r2SCAN+rVV10 gives the (001) surface of Ni6Sn2Sb (I4mm) (no spin) a surface energy of 0.97 J/m². DFT-r2SCAN predicts that Y5SiSe4 (I4/m) has a formation energy of -1.88 eV per atom.